When a surface In atom (bonded to 4 O, and to 2 F of the adsorbate; 1.3 Å below the adsorbate-free surface's top heavy atom) beside intact adsorbed MoF6 on amorphous InGaZnO4 with 6.9 OH per nm² (coverage 0.86 per nm²) is calculated with PBEsol ΔSCF on r2SCAN+rVV10 geometries (remark: its lab check passed, but had no case like this; one small patch, and a learned potential made the glass; the surface is metastable, as it has a lower form; at best metastable, as a reacted form is lower; a bond of the surface opens), the In 3d5/2 core-level shift with respect to the substrate line is 0.70 eV.